When the IrB (010) surface (space group No. 62) (7.6 Å film) is calculated with SCAN+rVV10, the work function Φ is 5.18 eV.
When ordered Mg0.5Zn0.5Te (space group No. 62) is calculated with HSE, the volume per atom is 36.5 Å³/atom.
When a slab cut parallel to the (001) plane of Rb2HgGeSe4 (about 14 Å thick (on the ordered crystal's own axes), with Te for the outermost Se) is calculated with DFT-LDA (remark: doubtful: the cells may differ in a second way, such as a distortion that only some of them made, so their differences needn't come from the stated change), the ionization potential (IP) is 4.72 eV.
We ran MS-PBEl on the (010) surface of Ti3Mo2Pt (space group Cmmm) (13.2 Å film) and found that its work function Φ is 4.21 eV.
When Hf2VS4Te2 (space group No. 12) is calculated with r2SCAN+D3(BJ) (remark: doubtful: it includes the strain energy of another functional's geometry), the E_form is -1.29 eV per atom.
We ran r2SCAN+rVV10 on a neutral Zr vacancy (V_{Zr}) (5-fold site) in Zr2Ti5NiSi8 (space group No. 6) (32-atom cell) and found that its electronic DOS in a window of about ±0.4 eV centered on the Fermi energy is 0.542 states/eV per atom.
When a freestanding sheet of In2Ga4Te3Se3 (space group No. 8) (2 layers) is calculated with r2SCAN+D3(BJ) (remark: doubtful), the ionization potential (IP) is 5.57 eV.
We ran mBEEF on a neutral S vacancy (V_{S}) (site 2 of 4) in Pb2CdSnS4 (space group No. 25) (32-atom cell) and found that its calculated largest spacing between adjacent energy levels near the Fermi level is 0.244 eV and its calculated HOMO-LUMO energy gap ΔE_HL is 0.244 eV.
We ran GGA-PBEsol on Au6Ag5Cu (space group No. 71) and found that its bulk elastic modulus is 150 GPa.
When Nb4AlGeC2 (space group No. 187) is calculated with r2SCAN+D3(BJ)-ATM, the volume per atom is 14.3 Å³/atom.
When a neutral Ge vacancy in PbGeP2O8 (space group C2/c) (48-atom cell) is calculated with GGA-PBEsol, the M_tot per cell is 1.999 μ_B and the largest single-site spin moment (m_max) is 0.309 μ_B.
We ran optB88-vdW on a neutral O vacancy (V_{O}) (6-fold site) in Ba3LaSn2O9 (space group No. 164) (30-atom cell) and found that its electronic DOS in a window of about ±0.4 eV centered on the Fermi energy is 0.001 states/eV per atom.
When vanadium-site W (W_{V}) in K3VO8 (space group No. 121) (1 in 4) is calculated with GGA-PBEsol, the M_tot per cell is 1 μ_B and the largest single-site spin moment (m_max) is 0.272 μ_B.
We ran r²SCAN on a neutral Pd self-interstitial (Pd_{i}) in Pd2AuSe3 (space group No. 164) (36-atom cell, from the pure elements) and found that its E_form is -0.16 eV.
We ran HSE on the (11-20) surface of RaO (space group P63/mmc) (7.8 Å film) and found that its ⟨d_NN⟩ is 2.627 Å, its film thickness t from the outermost nuclear positions is 6.304 Å and its shortest interatomic contact is 2.627 Å.
When NiGaF6 (space group No. 148) is calculated with PET-OMat-S (machine-learned potential) (remark: without LO-TO splitting), the highest-frequency Γ mode without LO–TO splitting is 641 1/cm.
When a neutral Se vacancy (V_{Se}) in BaAl2S2Se2 (space group No. 66) (42-atom cell) is calculated with HSE, the calculated largest spacing between adjacent energy levels near the Fermi level is 2.965 eV and the calculated HOMO-LUMO energy gap ΔE_HL is 2.965 eV.
We ran r²SCAN on KInSbH (space group No. 160) (remark: doubtful) and found that its directionally averaged hole effective mass (harmonic mean) is 0.214 m_0.
When the ordered Sn0.5Ge0.5 (10-10) surface (space group No. 186) (11.2 Å film, hydrogen-capped) is calculated with r²SCAN, the ionization potential (IP) is 4.57 eV.
When Pt-site Al (Al_{Pt}) (site 2 of 2) in HfPt3S8 (space group No. 12) (1 in 9) is calculated with r2SCAN+D3(BJ), the energy of substitution is -1.47 eV.
When the Sr4Mg3Zn2 (110) surface (space group No. 12) (4.3 Å film) is calculated with r²SCAN, the work function Φ is 2.51 eV.
We ran HSE on a neutral Ga-on-Mg antisite (Ga_{Mg}) (next to 2 Ga and 10 Mg) in Mg14GaSn (space group No. 187) (32-atom cell, from the pure elements) (remark: doubtful: it includes the strain energy of another functional's geometry) and found that its E_form is -0.18 eV.
When P-site As (As_{P}) in RbKAuP (space group No. 40) (1 in 8) is calculated with TM (remark: doubtful: it includes the strain energy of another functional's geometry), the energy of substitution is -0.11 eV.
We ran GGA-PBEsol on the (110) surface of RhNiCu4 (space group P4/mmm) (5.4 Å film) and found that its spin polarization near the Fermi level is -22.72 % and its largest single-site spin moment (m_max) is 0.425 μ_B.